DFT results

At the HSE06 level, Cs2HfF6 (Fm-3m) (remark: doubtful: two programs disagree under PBEsol) shows a mean distance from the F site to its first shell of neighbours of 1.990 Å.